Simulation summary

Within PBE+U, CaCrBO<sub>4</sub> (Ccc2) is found to have a maximum local spin moment of 2.920 μ_B. Mn<sub>3</sub>CuP<sub>2</sub>O<sub>9</sub> (P-1) was studied in PBE+U, where its maximum local spin moment equals 4.610 μ_B. Within DFT-PBE, Cu<sub>2</sub>CoAl (P3m1) (fixed Ir<sub>2</sub>CoAl cell) (remark: doubtful) is found to have a maximum local spin moment of 1.263 μ_B. LiVAsO5 (Pnma) was studied in DFT-PBE, where its maximum local spin moment equals 0.957 μ_B. Within DFT-PBEsol, Ba<sub>2</sub>La<sub>2</sub>MnO<sub>6</sub> (I4/mmm) is found to have a maximum local spin moment of 3.474 μ_B. Within PBE+U, NaMnS<sub>2</sub>O<sub>8</sub> (P321) is found to have a maximum local spin moment of 4.380 μ_B. Within DFT-r2SCAN, beta-AgVO<sub>3</sub> (Cm) is found to have a maximum local spin moment of 0.000 μ_B. Within DFT-PBEsol, calcite-type FeCO<sub>3</sub> (remark: not the ground state) is found to have a maximum local spin moment of 3.450 μ_B. As measured, it has an ordered moment of 5 μB (calcite type, for Fe, neutron diffraction). Within LAK, GdVO<sub>4</sub> (I4<sub>1</sub>/amd) (-2% (110) biaxial strain) is found to have a maximum local spin moment of 6.701 μ_B. Ti3ReS8 (P-6m2) (in the unit cell of Mo3ReS8) was studied in optB86b-vdW, where its maximum local spin moment equals 0.001 μ_B. Within DFT-PBEsol, layered perovskite K<sub>2</sub>MnF<sub>4</sub> is found to have a maximum local spin moment of 4.067 μ_B. When K2MnF4 (I4/mmm) is measured, the ordered moment is 4.5 μB (tetragonal, for Mn, neutron diffraction). Sc<sub>4</sub>Mn<sub>2</sub>In<sub>5</sub> (Ibam) was studied in DFT-PBE, where its maximum local spin moment equals 3.110 μ_B. Within DFT-r2SCAN, ScAgCoF<sub>6</sub> (P321) is found to have a maximum local spin moment of 2.780 μ_B. Within DFT-r2SCAN, Ni<sub>2</sub>Tl<sub>3</sub>O<sub>4</sub> (Fddd) is found to have a maximum local spin moment of 1.680 μ_B. Within PBE+U, TlCrF<sub>5</sub> (Pmn2<sub>1</sub>) is found to have a maximum local spin moment of 2.930 μ_B. Within DFT-PBE, Ti<sub>3</sub>TaO<sub>8</sub> (Immm) is found to have a maximum local spin moment of 0.269 μ_B.